Computed values

r²SCAN+rVV10 gives the reaction RuO4 → RuO3* + O* at a full inhibitor layer of 1,3-dimethylimidazol-2-ylidene (bound by IMe → C5H7N2* + ½ H2; 3.4 per nm²) on bare Cu(111) (1.48 nm² cell) (remark: the inhibitors move aside, over an unknown barrier) a TS bond length of the reacting Ru–O pair of 2.06 Å, a TS bond length of the reacting Ru–Cu pair of 2.97 Å and a TS bond length of the reacting O–Cu pair of 2.05 Å.
r²SCAN+rVV10 gives the reaction Ru(tmm)(CO)3 → Ru(tmm)(CO)2* + CO (Ru(tmm)(CO)3 = tricarbonyl(trimethylenemethane)ruthenium) at a full inhibitor layer of (dimethylamino)trimethylsilane (bound by SiMe3(NMe2) + H* → SiC3H9* + C2H7N; 0.7 per nm²) on model SiOCH: methylated a-SiO₂, 2.8 Si-CH₃ nm⁻², 1.4 OH nm⁻² (1.45 nm² cell) (remark: one patch of a glass that a learned potential made; the slab may have a lower form) a TS bond length of the reacting Ru–O pair of 2.83 Å and a TS bond length of the reacting Ru–C pair of 2.91 Å.
r²SCAN+rVV10 predicts that the reaction [C5H7O2]* + Ru(tmm)(CO)3 → [C5H7O2]Ru(tmm)(CO)2* + CO (Ru(tmm)(CO)3 = tricarbonyl(trimethylenemethane)ruthenium) at a full inhibitor layer of acetylacetone (enol) (bound by Hacac + NH2* → C5H7O2* + NH3; 3.4 per nm²), less one molecule per cell, on amorphous Si₃N₄, surface groups: 4.3 NH₂/nm² + 4.3 NH/nm² (1.16 nm² cell) (remark: an unconfirmed saddle; one patch of a glass that a learned potential made; the slab has a lower form) has a TS bond length of the reacting Ru–O pair of 2.77 Å and a TS bond length of the reacting Ru–C pair of 2.70 Å.
r²SCAN+rVV10 gives the reaction [C2F3O2]* + Ru(tmm)(CO)3 → [C2F3O2]Ru(tmm)(CO)2* + CO (Ru(tmm)(CO)3 = tricarbonyl(trimethylenemethane)ruthenium) at a full inhibitor layer of CF3COOH (bound by CF3COOH → C2O2F3* + ½ H2; 6.3 per nm²), less one molecule per cell, on Ru(0001) (clean surface) (1.57 nm² cell) (remark: an unconfirmed saddle) a TS bond length of the reacting Ru–O pair of 2.60 Å and a TS bond length of the reacting Ru–C pair of 2.82 Å.